Calculated properties

Cu3AsSe3S [R3m]
functional: LDA
formation enthalpy: -0.2 eV/atom

Al6PAs5 [P-4m2, #115]
functional: PBEsol+D3
remark: doubtful: it includes the strain energy of another functional's geometry
formation enthalpy: -0.4 eV/atom

ordered Mg0.4Zn0.6Te [Imm2, #44]
functional: GGA-PBEsol
formation enthalpy: -0.6 eV/atom

NbWMo2Si8 (niobium tungsten molybdenum silicide) [Pmmm, #47]
functional: optB88-vdW
formation enthalpy: -0.2 eV/atom

CdZn4S3Te2 [Imm2, #44]
functional: HSE
formation enthalpy: -0.7 eV/atom

Si2Ge3C [Cm, #8]
functional: PET-OMAD-S (machine-learned potential)
formation enthalpy: 0.2 eV/atom

Ru-Ni-Al compound Ru2NiAl3 [P4/mmm, #123]
functional: GGA-PBEsol
formation enthalpy: -0.7 eV/atom

ordered Si0.125Ge0.875 [P3m1, #156]
functional: PET-MAD-S 1.6 (machine-learned potential)
formation enthalpy: 0.0 eV/atom

Ir2CuAl [P4mm]
functional: r2SCAN+rVV10
formation enthalpy: -0.2 eV/atom

Cu-Mg-Al compound Cu6MgAl [Fm-3m, #225]
functional: r²SCAN
formation enthalpy: -0.1 eV/atom

Mo3Ge2Sn [P3m1, #156]
functional: mBEEF
remark: doubtful: it includes the strain energy of another functional's geometry
formation enthalpy: 0.6 eV/atom

RbKTl2In4Te4 [C2/m, #12]
functional: optB88-vdW
remark: doubtful: it includes the strain energy of another functional's geometry
formation enthalpy: -0.4 eV/atom